Calculated properties

r²SCAN run on monoclinic CdHg₆SeTe₂S₄ in Cm finished: arithmetic mean of the Voigt and Reuss shear moduli = 13.08 GPa, Young's modulus (Voigt–Reuss–Hill average) = 36.01 GPa, E_mix (ref. CdHg₆SeTe₆ and CdHg₆SeS₆, both Imm2) = 12.33 meV per atom, ν_H = 0.377, longitudinal wave speed c_L in a polycrystal = 3.006 km s⁻¹, transverse sound velocity v_t of the polycrystalline aggregate = 1.338 km s⁻¹
LDA run on zinc-blende ScN finished: arithmetic mean of the Voigt and Reuss shear moduli = 45.82 GPa, Young's modulus (Voigt–Reuss–Hill average) = 125.4 GPa, elastic stiffness constant C11 = 189.8 GPa, elastic stiffness constant C12 = 143.7 GPa, elastic stiffness constant C44 = 72.32 GPa, ν_H = 0.369
GGA-PBEsol run on monoclinic Ba₂ZnAsSb in P2₁/m finished: arithmetic mean of the Voigt and Reuss shear moduli = 15.01 GPa, Young's modulus (Voigt–Reuss–Hill average) = 38.55 GPa, ν_H = 0.284
PET-MAD-S 1.6 (machine-learned potential) run on rhombohedral Ba₃Pd₂Ag₇ in R3̄m finished: arithmetic mean of the Voigt and Reuss shear moduli = 19.19 GPa, Young's modulus (Voigt–Reuss–Hill average) = 51.89 GPa, ν_H = 0.352, longitudinal wave speed c_L in a polycrystal = 3.184 km s⁻¹, transverse sound velocity v_t of the polycrystalline aggregate = 1.521 km s⁻¹, Debye temperature (elastic) = 179.0 K
SevenNet-l3i5 (machine-learned potential) run on monoclinic Nb₂TiVS₅O₃ in Cm finished: arithmetic mean of the Voigt and Reuss shear moduli = 21.78 GPa, Young's modulus (Voigt–Reuss–Hill average) = 54.87 GPa, highest Γ-point phonon frequency of the simulation cell = 767.7 1/cm, ν_H = 0.260, longitudinal wave speed c_L in a polycrystal = 4.187 km s⁻¹, transverse sound velocity v_t of the polycrystalline aggregate = 2.386 km s⁻¹
GGA-PBEsol run on CaInO2Cl in C2/m finished: arithmetic mean of the Voigt and Reuss shear moduli = 20.08 GPa, Young's modulus (Voigt–Reuss–Hill average) = 53.19 GPa, ν_H = 0.324, longitudinal wave speed c_L in a polycrystal = 4.336 km s⁻¹, transverse sound velocity v_t of the polycrystalline aggregate = 2.212 km s⁻¹
SevenNet-0 (machine-learned potential) run on orthorhombic V₂Pd₃Au₃ in Fmmm finished: arithmetic mean of the Voigt and Reuss shear moduli = 41.94 GPa, Young's modulus (Voigt–Reuss–Hill average) = 115.3 GPa, highest Γ-point phonon frequency of the simulation cell = 195.7 1/cm, ν_H = 0.375, longitudinal wave speed c_L in a polycrystal = 3.998 km s⁻¹, transverse sound velocity v_t of the polycrystalline aggregate = 1.790 km s⁻¹
PET-MAD-S 1.6 (machine-learned potential) run on tetragonal LaPd₅Al₂ in I4/mmm finished: arithmetic mean of the Voigt and Reuss shear moduli = 44.72 GPa, Young's modulus (Voigt–Reuss–Hill average) = 118.9 GPa, elastic stiffness constant C11 = 183.7 GPa, elastic stiffness constant C12 = 84.16 GPa, elastic stiffness constant C13 = 86.48 GPa, elastic stiffness constant C33 = 163.6 GPa